First-principles data

SrMgHgN2 (I4mm) by PBEsol => V/N 17 A^3/atom
Sn4Ag (I4/mmm) by PET-OMat-S (machine-learned potential) => V/N 26 A^3/atom
TaMoSi (Cmcm) by r²SCAN+rVV10 => V/N 16 A^3/atom
InAl2Co5 (I4/mmm) by PBEsol => V/N 12 A^3/atom